Calculated properties

Task: estimate the r²SCAN result for La$_{3}$Ni$_{6}$Ga$_{2}$ (Im$\bar{3}$m, No. 229).
Answer: absorption of a small sphere in water (400 to 700 nm) 16 μm²/μm³ and absorption of a small sphere in water (700 to 1350 nm) 3.7 μm²/μm³

Task: estimate the r²SCAN result for VNiPt (Imm2).
Answer: absorption of a small sphere in water (400 to 700 nm) 7.1 μm²/μm³ and absorption of a small sphere in water (700 to 1350 nm) 3.1 μm²/μm³

Q: What does r²SCAN give for CuMn5S8 (F-43m)?
A: The absorption of a small sphere in water (400 to 700 nm) is 16 μm²/μm³ and the absorption of a small sphere in water (700 to 1350 nm) is 11 μm²/μm³.

Q: What does r2SCAN+rVV10 give for Y$_{2}$C electride?
A: The absorption of a small sphere in water (400 to 700 nm) is 19 μm²/μm³ and the absorption of a small sphere in water (700 to 1350 nm) is 8.8 μm²/μm³.

Task: estimate the r²SCAN result for Sr$_{3}$Pd$_{8}$Ag (R3m, No. 160).
Answer: absorption of a small sphere in water (400 to 700 nm) 22 μm²/μm³ and absorption of a small sphere in water (700 to 1350 nm) 5.6 μm²/μm³

Task: estimate the r²SCAN result for BaInAl (C2/m).
Answer: absorption of a small sphere in water (400 to 700 nm) 11 μm²/μm³ and absorption of a small sphere in water (700 to 1350 nm) 3.4 μm²/μm³

Q: What does r²SCAN give for Sc$_{3}$InB$_{4}$ (Pmmm, No. 47)?
A: The absorption of a small sphere in water (400 to 700 nm) is 15 μm²/μm³ and the absorption of a small sphere in water (700 to 1350 nm) is 8.2 μm²/μm³.

Q: What does r²SCAN give for ScMgGa$_{4}$ (Immm, No. 71)?
A: The absorption of a small sphere in water (400 to 700 nm) is 9.1 μm²/μm³ and the absorption of a small sphere in water (700 to 1350 nm) is 3.4 μm²/μm³.

Q: What does r2SCAN+rVV10 give for La$_{6}$IrP$_{2}$Se$_{3}$ (C2/m, No. 12)?
A: The absorption of a small sphere in water (400 to 700 nm) is 8.3 μm²/μm³ and the absorption of a small sphere in water (700 to 1350 nm) is 14 μm²/μm³.

Q: What does r²SCAN give for CaZn$_{3}$In (Cmme, No. 67)?
A: The absorption of a small sphere in water (400 to 700 nm) is 20 μm²/μm³ and the absorption of a small sphere in water (700 to 1350 nm) is 4.3 μm²/μm³.

Task: estimate the r²SCAN result for BaSrMg$_{2}$ (P4/mmm, No. 123).
Answer: absorption of a small sphere in water (400 to 700 nm) 30 μm²/μm³ and absorption of a small sphere in water (700 to 1350 nm) 11 μm²/μm³

Q: What does r²SCAN give for La$_{2}$AlSn$_{2}$ (C2/m, No. 12)?
A: The absorption of a small sphere in water (400 to 700 nm) is 14 μm²/μm³ and the absorption of a small sphere in water (700 to 1350 nm) is 5.2 μm²/μm³.

Task: estimate the r²SCAN result for Zr$_{4}$SnC$_{2}$Te (P$\bar{6}$m2, No. 187).
Answer: absorption of a small sphere in water (400 to 700 nm) 17 μm²/μm³ and absorption of a small sphere in water (700 to 1350 nm) 6.2 μm²/μm³

Q: What does r²SCAN give for Ca$_{5}$LaTl$_{6}$ (Cmmm, No. 65)?
A: The absorption of a small sphere in water (400 to 700 nm) is 25 μm²/μm³ and the absorption of a small sphere in water (700 to 1350 nm) is 4.9 μm²/μm³.

Task: estimate the r²SCAN result for Hf$_{2}$Pt$_{3}$Cu (P4mm, No. 99).
Answer: absorption of a small sphere in water (400 to 700 nm) 9.2 μm²/μm³ and absorption of a small sphere in water (700 to 1350 nm) 8.9 μm²/μm³

Task: estimate the r²SCAN result for Cr$_{2}$Ni$_{3}$Rh$_{3}$ (Pmmm, No. 47).
Answer: absorption of a small sphere in water (400 to 700 nm) 8.0 μm²/μm³ and absorption of a small sphere in water (700 to 1350 nm) 3.5 μm²/μm³

Q: What does r²SCAN give for BaIrZn$_{2}$Ga (P4/mmm, No. 123)?
A: The absorption of a small sphere in water (400 to 700 nm) is 8.2 μm²/μm³ and the absorption of a small sphere in water (700 to 1350 nm) is 3.1 μm²/μm³.

Task: estimate the r²SCAN result for YPd3Zn9 (C2/m).
Answer: absorption of a small sphere in water (400 to 700 nm) 24 μm²/μm³ and absorption of a small sphere in water (700 to 1350 nm) 2.9 μm²/μm³

Task: estimate the r2SCAN+rVV10 result for AgSn$_{3}$Se$_{4}$ (Cmmm, No. 65).
Answer: absorption of a small sphere in water (400 to 700 nm) 11 μm²/μm³ and absorption of a small sphere in water (700 to 1350 nm) 4.5 μm²/μm³

Task: estimate the r²SCAN result for Y$_{4}$PtSe$_{3}$ (I4/mmm, No. 139).
Answer: absorption of a small sphere in water (400 to 700 nm) 16 μm²/μm³ and absorption of a small sphere in water (700 to 1350 nm) 13 μm²/μm³

Q: What does r²SCAN give for SrNi5Zn7 (Imm2)?
A: The absorption of a small sphere in water (400 to 700 nm) is 17 μm²/μm³ and the absorption of a small sphere in water (700 to 1350 nm) is 4.6 μm²/μm³.

Q: What does r²SCAN give for Rh6CuIn5 (Cmmm)?
A: The absorption of a small sphere in water (400 to 700 nm) is 18 μm²/μm³ and the absorption of a small sphere in water (700 to 1350 nm) is 5.6 μm²/μm³.

Task: estimate the r2SCAN+rVV10 result for Cu3Bi (P-3m1).
Answer: absorption of a small sphere in water (400 to 700 nm) 23 μm²/μm³ and absorption of a small sphere in water (700 to 1350 nm) 3.6 μm²/μm³

Q: What does r²SCAN give for Ru$_{5}$PdGa$_{6}$ (Immm, No. 71)?
A: The absorption of a small sphere in water (400 to 700 nm) is 16 μm²/μm³ and the absorption of a small sphere in water (700 to 1350 nm) is 10 μm²/μm³.